Computed values

Task: estimate the r²SCAN result for an O atom (bonded to 3 In and 1 Zn; 3.51 Å from the defect) at interstitial H (charge -1; as a hydroxyl; nearest metals Zn at 2.3 Å, In at 2.5 Å, Zn at 2.5 Å, Zn at 2.7 Å and In at 3.0 Å) in amorphous In-Zn oxide (In:Zn = 1:1) (remark: not checked against measurements; a learned potential made the glass; it may ionize in a larger cell; metals trap two of the electrons, and in HSE06 such forms are almost never as stable as charge +1; includes a lasting rearrangement of the glass; without the cell's charged background, about 0.2 eV higher per unit of positive charge; with the core hole its sign may differ).
Answer: initial-state O 1s binding-energy shift (relative to its element's mean in the defect-free film) -0.20 eV and initial-state O 1s binding-energy shift (relative to the same atom without the defect) -0.04 eV

Q: What does PBE0-D3(BJ)//ωB97X-D3(BJ) give for the product complex of the gas-phase abstraction Cu(iPr-amd) + O → Cu(CH3CH(CH3)NC(CH2)NCH(CH3)CH3) + OH (triplet; iPr-amd: N,N'-diisopropylacetamidinate) (remark: not checked against measurements)?
A: The enthalpy at 298 K relative to the separated reactants is -326.8 kJ/mol.

Q: What does r²SCAN give for a Ga atom (bonded to 4 O; 2.33 Å from the defect) at interstitial H (charge +1; as a hydroxyl; nearest metals Ga at 2.3 Å, Zn at 2.5 Å, Ga at 2.7 Å, In at 2.7 Å and Ga at 3.0 Å) in amorphous oxide with a metal composition of In:Ga:Zn = 3:2:1 (remark: not checked against measurements; a learned potential made the glass; without the cell's charged background, about 0.2 eV higher per unit of positive charge; with the core hole its sign may differ)?
A: The initial-state Ga 1s binding-energy shift (relative to its element's mean in the defect-free film) is 0.34 eV and the initial-state Ga 1s binding-energy shift (relative to the same atom without the defect) is 0.06 eV.

Task: estimate the rev-vdW-DF2 result for an OH adlayer on Al-terminated tetragonal D0₂₃ ZrAl3(110) (1.47 nm² cell) (remark: not checked against measurements).
Answer: mean formation energy per adsorbate (0.7 per nm², against H2O(g) and H2(g)) -1.68 eV and mean formation energy per adsorbate (2.0 per nm², against H2O(g) and H2(g)) -1.67 eV

Q: What does r²SCAN give for one impact of a neutral 50 eV Ar atom on Si(100)-(2×1), with one H on each dimer atom (incident at 55° from the normal, on a line that passes 1.74 Å from H 1.4 Å above the top and 0.54 Å from H 1.4 Å above the top, slab at 0 K, at the moment of the greatest force on the projectile) (remark: not checked against measurements; one trajectory, not a mean)?
A: The potential energy (relative to the slab at rest and the projectile far away) is 11.35 eV.

Q: What does HSE06+D3(BJ)//r2SCAN+rVV10 give for a 4-atom Ag cluster on β-Si3N4(10-10) with 4.5 NH2 and 4.5 NH per nm² (unreacted with the surface) (remark: the same calculation in r2SCAN+rVV10 missed its lab check)?
A: The energy of the heaped or upright form less the flat-lying form is 0.38 eV.

Q: What does PBE0-D3(BJ)//ωB97X-D3(BJ) (ωB97X-V for some structures) give for the gas-phase addition MoO2(acac)2 + SiH2Cl2 → MoO(SiH2ClO)(acac)2Cl (acac: acetylacetonate) (remark: not checked against measurements)?
A: The reaction enthalpy at 298 K is -9.3 kJ/mol.

Task: estimate the PW6B95-D3(BJ)//ωB97X-D3(BJ) result for the reactant complex of the gas-phase oxidative addition TaHCp2 + SiH4 → TaH2(SiH3)Cp2 (triplet) (remark: not checked against measurements; strong spin-orbit coupling is left out).
Answer: enthalpy at 298 K relative to the separated reactants -11.3 kJ/mol

Q: What does HSE06 ΔSCF give for a Ga atom (bonded to 3 N at 1.86 to 1.88 Å; 2.0 Å from the defect's centre; 4.1 Å into the GaN from the interface at the Ga face (0001) of GaN) at interstitial H (charge +1; 2.2 Å into the GaN from the interface at the Ga face (0001) of GaN) in a stack of Al2O3/GaN(0001) interface (remark: atoms' shifts narrowly missed their lab check; one small model of the interface; the glass has partly ordered)?
A: The core-level Ga 2p binding-energy shift (relative to the same atom without the defect) is 1.20 eV.

Task: estimate the DD-PBE0 on HSE06 geometries result for the fluorine–niobium complex (F(O)–Nb(Zr)) in monoclinic zirconium dioxide in P2_1/c, #14 (charge 0, spin 1, on the O site with 3 Zr at a mean 2.09 Å, about C1 symmetry, nucleus: O with 3 Zr at 2.14 to 2.27 Å and 1 Nb at 2.28 Å, 2.28 Å from the atom with the most spin).
Answer: isotropic ¹⁷O hyperfine coupling a 0.55 MHz, axial ¹⁷O hyperfine coupling b (A∥ = a + 2b) 1.32 MHz, quadrupole coupling eQVzz/h of ¹⁷O -0.46 MHz and net spin on the atom (in its Voronoi cell) 0.044 electrons

Task: estimate the HSE06 result for an N dangling bond + H, backed by two Si, near the interface of Si3N4 on polar Al0.25Ga0.75N faces (2.8 Å into the amorphous Si3N4 from interface 1, the metal face, (0001), of Al0.25Ga0.75N against Si3N4) (remark: one site in one model; a lower structure may be missing; not checked against measurements).
Answer: binding energy (positive if bound) relative to interstitial H 5.7 Å into the amorphous Si3N4 (Fermi level at mid-gap of Al0.25Ga0.75N) 1.92 eV

Task: estimate the r²SCAN result for the cadmium–fluorine complex (Cd(Ga)–F(i)) in gallium nitride (GaN) (in its lowest form at each charge) (remark: the spin is unsure; not checked against measurements).
Answer: relaxation volume (charge 0) 19.4 Å³, slope of the formation energy with tensile biaxial strain in the (001) plane (charge 0) -256 meV/%, slope of the formation energy with tensile strain under uniaxial stress along [100] (charge 0, minimum over orientations) -92 meV/% and slope of the formation energy with tensile strain under uniaxial stress along [100] (charge 0, maximum over orientations) -74 meV/%

Q: What does ωB97M-V//ωB97X-D3(BJ) give for the gas-phase protolysis MoCp2Cl2 + HCl → MoCpCl3 + CpH?
A: The Eckart tunneling factor at the highest transition state (100 °C, triplet path) is 1, the Eckart tunneling factor at the highest transition state (200 °C, triplet path) is 1, the Eckart tunneling factor at the highest transition state (300 °C, triplet path) is 1 and the Eckart tunneling factor at the highest transition state (400 °C, triplet path) is 1.

Task: estimate the ωB97X-D3(BJ) result for the gas-phase protolysis Pt(CH3)2(cod) + HBr → Pt(CH3)(cod)Br + CH4 (cod: 1,5-cyclooctadiene).
Answer: activation entropy at 298 K and 1 bar (from separated reactants, singlet path) -150.7 J/(mol K) and zero-point contribution to the activation enthalpy (from separated reactants, singlet path) 2.0 kJ/mol

Q: What does r²SCAN give for an isolated 1.14 nm thick (111) slab of tantalum nitride (TaN) in Fm-3m, #225 (9 atomic layers, both faces Ta-terminated)?
A: The relaxed interlayer spacing (layers 1 and 2 from the top) is 1.172 Å, the relaxed interlayer spacing (layers 2 and 3 from the top) is 1.222 Å and the relaxed interlayer spacing (layers 3 and 4 from the top) is 1.281 Å.

Q: What does RPBE on r2SCAN+rVV10 geometries give for one Re atom on free-standing monolayer 1T-ZrS2 with two S vacancies, one in each face and as close as they can be (remark: not checked against measurements; the empty opening is metastable)?
A: The barrier to pass through the sheet from where it lands is 1.29 eV.

Task: estimate the HSE06 on r2SCAN geometries result for a Zn atom (bonded to 4 O at 1.96 to 2.12 Å) in amorphous Ga-Zn oxide (Ga:Zn = 1:1) (defect-free, quenched sample 8) (remark: such values missed their lab check; a learned potential made the glass).
Answer: quadrupole coupling C_Q of ⁶⁷Zn -18.5 MHz

Task: estimate the r²SCAN result for an O atom (bonded to 1 In and 2 Zn at 1.92 to 2.05 Å) in amorphous indium-zinc oxide (1:2 In:Zn) (defect-free, quenched sample 4) (remark: such values missed their lab check; a learned potential made the glass).
Answer: quadrupole coupling C_Q of ¹⁷O 5.24 MHz and field-gradient asymmetry η 0.36

Q: What does RPBE//rev-vdW-DF2 give for the reaction Pt(CH2CHCH2)2* → Pt(CH2CHCH2)* + CH2CHCH2* on Si-terminated PtSi(011) (axes b < a < c) precovered with 15.8 Si per nm² (1.58 nm² cell) (remark: the barrier may be far too high, as the path may not begin at the reactant's lowest pose; the surface itself rearranges; the search may have missed a lower arrangement of the layer; it binds differently on the clean surface)?
A: The energy of the transition state less that on the clean surface, both relative to the gas is 1.28 eV.

Task: estimate the DD-r2SCAN result for Mg on Hf's site next to Sr on Hf's site in HfZrO4 in Pc (an ordered alloy, in its lowest form at each charge) (remark: not checked against measurements).
Answer: lowest principal value of the elastic dipole (positive if it expands the crystal) (charge 0) 5.8 eV, middle principal value of the elastic dipole (positive if it expands the crystal) (charge 0) 16.8 eV and highest principal value of the elastic dipole (positive if it expands the crystal) (charge 0) 27.0 eV

Task: estimate the transition-state theory on HSE06-D3(BJ)//r2SCAN+rVV10 result for the reaction AsH2* + H* → AsH* + H2(g) (elimination from an adsorbed fragment; the group's H leaves with the other site's H) at two bonded surface atoms (Ga-AsH2 and Sb-H) on otherwise clean GaSb(110) (1.58 nm² cell) (remark: not checked against measurements).
Answer: log10 of the rate constant of crossing the barrier in s⁻¹ (400 °C) 0.9, log10 of the rate constant of crossing the barrier in s⁻¹ (550 °C) 2.9 and log10 of the rate constant of crossing the barrier in s⁻¹ (700 °C) 4.3

Task: estimate the HSE06 + one-dimensional multiphonon theory result for the indium–vacancy complex (In(Zn)–V(Zn)) in zinc oxide (ZnO) (net spin 1 μB at charge 0 and 0 μB at charge -1) (remark: such values missed their lab check badly, and real capture can be far faster).
Answer: direct multiphonon capture cross-section at 300 K (electron capture at charge 0) 1.2e-18 cm², direct multiphonon capture cross-section at 150 K (electron capture at charge 0) 2.8e-19 cm², direct multiphonon capture cross-section at 450 K (electron capture at charge 0) 3.1e-18 cm², direct multiphonon capture coefficient at 300 K (electron capture at charge 0) 2.7e-11 cm³/s and activation energy of the capture cross-section near 300 K (electron capture at charge 0) 0.06 eV

Task: estimate the ωB97M-V//ωB97X-D3(BJ) result for the gas-phase silylation Hf(N(CH3)2)3Cp + SiH4 → Hf(N(CH3)2)3(SiH3) + CpH (remark: not checked against measurements).
Answer: activation enthalpy at 298 K (from separated reactants, singlet path) 247.4 kJ/mol

Task: estimate the LAK on r2SCAN geometries result for an O atom (bonded to 2 In and 2 Ga; 2.96 Å from the defect) at interstitial H (charge -1; as a hydroxyl; nearest metals Ga at 2.4 Å, Ga at 2.5 Å, In at 3.1 Å, Ga at 3.3 Å and Ga at 3.3 Å) in amorphous oxide with a metal composition of In:Ga:Zn = 1:2:1 (remark: such values missed their lab check; a learned potential made the glass; metals trap two of the electrons, and in HSE06 such forms are almost never as stable as charge +1; includes a lasting rearrangement of the glass; the sign means little, as η is near 1).
Answer: quadrupole coupling C_Q of ¹⁷O -3.46 MHz

Task: estimate the TASK result for O vacancy close to the GaN(1-100)/SiO2 interface (3.9 Å into the amorphous SiO2 from interface 1, at a site bonded to 2 Si) (remark: one site in one model; the same calculation in HSE06 missed its lab check).
Answer: effective correlation energy U (charge +1) -1.03 eV

Q: What does DD-PBE0 on HSE06 geometries give for the lanthanum–vacancy complex (La(Hf)–V(O)) in hafnium silicate (HfSiO4) in I4_1/amd, #141 (charge +2, spin 1/2, about C1 symmetry) (remark: the defect's images may have set the spin's place)?
A: The net spin on all the Hf atoms is -0.02 electrons, the net spin on all the La atoms is 0.00 electrons, the net spin on all the O atoms is 1.03 electrons and the net spin on all the Si atoms is -0.01 electrons.

Q: What does r²SCAN give for Hf solute at the Σ7(21-30)[0001] STGB in hcp Ru (substituting for Ru 0.8 Å from the boundary plane, one solute atom per 0.61 nm²) (remark: this method missed its lab check)?
A: The segregation energy from a substitutional site in bulk Ru (negative if bound) is -0.81 eV.

Q: What does rev-vdW-DF2 give for solid Lu(C13H28N3)3 (C13H28N3 has SMILES CC(C)N=C([N-]C(C)C)N(C(C)C)C(C)C) (molecular crystal, space group P21/c, 4 formula units per primitive cell, hypothetical packing copied from the Ce analogue)?
A: The mean Lu-N bond length is 2.327 Å, the shortest intermolecular H-H contact is 2.12 Å, the shortest intermolecular C-H contact is 2.74 Å and the shortest intermolecular C-C contact is 3.46 Å.

Task: estimate the RPBE//rev-vdW-DF2 result for decomposition of adsorbed Al(C2H5)3F to adsorbed Al(C2H5)2F and adsorbed C2H5 on Al/Ru-terminated RuAl(110) (remark: a bond is so stretched that an adsorbate may be little more than its pieces).
Answer: activation barrier from the adsorbed reactant 0.02 eV

Q: What does rev-vdW-DF2 give for WF6* + Al* -> WF5* + AlF* on W (110) (remark: this method puts whole depositions too far uphill; an adsorbed state has a lower form, perhaps behind a barrier)?
A: The reaction energy (each species adsorbed separately) is -2.78 eV.

Q: What does r2SCAN+rVV10//rev-vdW-DF2 give for CH3N(CH3)CH2CH2N* on Al-terminated Ni2Al3(10-11) (remark: the same calculation in rev-vdW-DF2 missed its lab check)?
A: The formation energy (against CH4(g), NH3(g) and H2(g)) is 2.16 eV.

Q: What does PBE0-D3(BJ)//ωB97X-D3(BJ) give for the gas-phase ligand exchange BBr3 + Al(N(CH3)2)3 → BBr2N(CH3)2 + Al(N(CH3)2)2Br (remark: not checked against measurements)?
A: The reaction enthalpy at 298 K is -162.9 kJ/mol.